Computed values

P42/nmc-phase Hf0.5Zr0.5O2 whose cation sites are 3.12% Pb and whose O sites are 1.56% vacant, the vacancies compensating the dopant, relaxed lattice parameters and positions (zero stress), one Zr16Hf15PbO63 SQS, no configurational averaging by r2SCAN+rVV10 → effective CN of Pb 5.7, mean bond distance of Pb to its bonded neighbours 2.397 Å, effective CN of Hf 6.4, mean bond distance of Hf to its bonded neighbours 2.129 Å, effective CN of Zr 6.5, mean bond distance of Zr to its bonded neighbours 2.148 Å
Pb-doped monoclinic HfO2 (P21/c) with Pb on 3.12% of cation sites and charge-compensating vacancies on 1.56% of O sites, relaxed lattice parameters and positions (zero stress), one Hf31PbO63 SQS, no configurational averaging by r2SCAN+rVV10 → effective CN of Pb 5.3, mean bond distance of Pb to its bonded neighbours 2.389 Å, effective CN of Hf 6.7, mean bond distance of Hf to its bonded neighbours 2.124 Å, effective CN of O 3.4, mean bond distance of O to its bonded neighbours 2.127 Å
Pb-doped antipolar orthorhombic Pbca ZrO2 with 6.25% Pb on the cation sites and 3.12% charge-compensating O vacancies on the O sites, relaxed lattice parameters and positions (zero stress), one Zr30Pb2O62 SQS, no configurational averaging by r2SCAN+rVV10 → effective CN of Pb 5.5, mean bond distance of Pb to its bonded neighbours 2.431 Å, effective CN of Zr 6.6, mean bond distance of Zr to its bonded neighbours 2.143 Å, effective CN of O 3.3, mean bond distance of O to its bonded neighbours 2.146 Å